{"compound": "Al₄MgY", "space_group": "F4̄3m", "method": "r²SCAN", "volume per atom [Å^3/atom]": 19.5}